DFT results

| Crystal | Space group | System | Functional | Remark | Result | expt. |
|---|---|---|---|---|---|---|
| trigonal Ti₂WS₂Se₄ | P3m1 | - | OFR2 | - | calculated energy gap 0.00 eV | - |
| Pb2AuCuS2F2 | P-4m2 | - | GGA-PBEsol | - | atomic volume 17.4 Å³/atom | - |
| cubic RbKZnTe | F-43m | - | optB88-vdW | - | harmonic mean of the directional hole effective masses 0.577 m0; isotropic shear modulus μ (Hill approximation) 8.40 GPa; isotropic Young's modulus in the Voigt–Reuss–Hill (VRH) scheme 21.34 GPa; C11 24.63 GPa; C12 10.80 GPa | - |
| NiZnAs | P4/nmm | - | PET-OMat-S (machine-learned potential) | - | formation energy -0.22 eV per atom | - |
| orthorhombic Mn₂PtAl₃ | Pmmm | spins 90° spiral | r²SCAN | doubtful: it relaxed to a cell whose proportions differ from the given one's by over 8% | density of states within about 0.4 eV of the Fermi energy 0.479 states/eV per atom; largest atomic spin magnetic moment 3.049 Bohr magnetons | - |
| chalcopyrite copper indium selenide | I-42d | - | HSE | - | calculated minimum direct energy gap 0.773 eV | band gap = 1.04 eV (chalcopyrite) |
| YGe3 | Cmcm | - | GGA-PBEsol | - | atomic volume 20.0 Å³/atom | - |
| PbO | Fm-3m | on the lattice of BaO | PET-OMAD-S (machine-learned potential) | - | isotropic shear modulus μ (Hill approximation) 16.04 GPa; isotropic Young's modulus in the Voigt–Reuss–Hill (VRH) scheme 41.03 GPa; C11 41.57 GPa; C12 25.67 GPa; C44 25.58 GPa; Poisson's ratio (Hill) 0.279 | - |
| trigonal HfZr₂Mn₃ | P-3m1 | spins ferromagnetic | GGA-PBEsol | - | total magnetic moment per atom 0.33 μB/atom | - |
| rhombohedral Ga (elemental gallium) | R-3m | - | WC | - | density of states within about 0.2 eV of the Fermi energy 0.426 states/eV per atom | - |
| Mg3Hg2STe4 | R3m | +2% uniaxial strain along [1-100] | r²SCAN | - | strain energy E_s 1.640 meV atom⁻¹; uniaxial tensile stress (negative in compression) 0.827 GPa | - |
| orthorhombic Sc₂PSe | Pmmn | -0.75% biaxial strain in the (001) plane | HSE12 | - | atomic volume 19.2 Å³/atom | - |